Simulation summary

Task: estimate the DFT-r2SCAN result for the H interstitial at the (101) twin boundary of MnP-type NiSi (0.99 solutes per nm² of boundary) (remark: not checked against measurements; a lower structure may exist).
Answer: segregation energy at the most favorable site relative to the corresponding bulk NiSi site, negative if segregating -0.79 eV